Simulation summary

Compound  Case  Method  Remark  Result
amorphous SiO2 with 4.1 OH per 100 Å² of surface  reaction O-H* + Ni(dmap)2 → O-Ni(dmap)* + Hdmap (Ni(dmap)2 = bis(1-dimethylamino-2-propoxo)nickel) at a full inhibitor layer of (dimethylamino)trimethylsilane (bound by SiMe3(NMe2) + H* → SiC3H9* + C2H7N; 2.8 per nm²), less one molecule per cell,, surface cell area 1.45 nm²  ωB97M-V//r2SCAN+rVV10  not checked against measurements; one patch of a glass that a learned potential made; the slab has a lower form  reaction energy to the fully separated products, referenced to the separated reactants 0.58 eV
hydroxyl-covered (-111) face of monoclinic-phase HfO2 with 2.3 singly coordinated and 2.3 bridging OH species per nm²  reaction O-H* + Hf(NEtMe)4 → O-Hf(NEtMe)3* + HNEtMe (Hf(NEtMe)4 = tetrakis(ethylmethylamido)hafnium), surface cell area 1.31 nm²  r2SCAN+rVV10  this method missed its lab check on barriers  activation barrier from the adsorbed state 0.21 eV; energy of the transition state with respect to the separated reactants -2.29 eV
TiN(111), with a full layer of O in the places of the next N, and H on one O in three, carrying the product of O-H* + Ru(tmm)(CO)3 → O-Ru(CO)3(tmm·H)*  H2 adsorbed, surface cell area 0.93 nm²  r2SCAN+rVV10  the precursor's own reaction is doubtful; the reference surface relaxed to a lower form  Δμ per cell on adsorption (positive for positive end outward) 0.00 e Å; Δφ on adsorption 0.01 eV; zero-point correction to the adsorption energy, ΔE_ZPE 0.07 eV; entropy change on adsorption (harmonic approximation, 250 °C, 1 bar) -82 J/(mol K)
Cu(111) (clean surface)  reaction C4H11O3Si* + H2 → Si(nBu)(OH)3 + H* at a full inhibitor layer of butyltrihydroxysilane (bound by Si(nBu)(OH)3 → SiC4H11O3* + ½ H2; 5.4 per nm²), surface cell area 1.48 nm²  rev-vdW-DF2//r2SCAN+rVV10  r2SCAN+rVV10 missed its lab check on layers' densities and losses; the reference surface relaxed to a lower form  final-state energy with products adsorbed, relative to reactants at infinite separation 0.45 eV; reaction energy from the separated reactants to the separated products, with the surface annealed 1.17 eV
W(110) (clean surface)  reaction Mo(NMe2)4 → Mo(NMe2)3* + NMe2* (Mo(NMe2)4 = tetrakis(dimethylamido)molybdenum) at a full inhibitor layer of aniline (bound by aniline → C6H6N* + ½ H2; 2.7 per nm²), surface cell area 1.48 nm², p = 10 Pa  transition-state theory on r2SCAN+rVV10  not checked against measurements; from a constrained structure, not a true saddle; its electronic state is in doubt; with estimated vibrations  log10 of the pre-exponential factor for the reaction from the adsorbed state in s⁻¹ at 250 °C 8.6; log10(k/s⁻¹) from the adsorbed state at 250 °C -30.1
Ru(0001) (clean surface)  H2O adsorbed on a full inhibitor layer of butyl(dimethylamino)dimethylsilane (bound by SiMe2(nBu)(NMe2) → SiC8H20N* + ½ H2; 1.9 per nm²), surface cell area 1.57 nm²  r2SCAN+rVV10  -  closest O···Ru contact, O of the molecule to Ru of the surface 2.38 Å; sum of the Bader net atomic charges over the adsorbed molecule -0.02 e
Mo(110) (clean surface)  reaction InCp → In* + C5H5* (InCp = (cyclopentadienyl)indium) at a full inhibitor layer of aniline (bound by aniline → C6H6N* + ½ H2; 2.6 per nm²), less one molecule per cell,, surface cell area 1.54 nm², p = 10 Pa  transition-state theory on rev-vdW-DF2//r2SCAN+rVV10  not checked against measurements; with estimated vibrations  activation energy of the reaction from the adsorbed state, from the local Arrhenius slope at 250 °C 0.52 eV; log10(k/s⁻¹) from the adsorbed state at 250 °C 8.2; log10 of the reverse rate constant in s⁻¹ at 250 °C 8.0; log10(forward TOF / s⁻¹) at 250 °C, without the back reaction 4.2
bare WC(0001), ending in W  reaction HfCl4 → HfCl3* + Cl* at a full inhibitor layer of aniline (bound by aniline → C6H6N* + ½ H2; 3.4 per nm²), less one molecule per cell,, 0.88 nm² cell  rev-vdW-DF2//r2SCAN+rVV10  not checked against measurements; the layer has a lower form  final-state energy with products adsorbed, relative to reactants at infinite separation -2.34 eV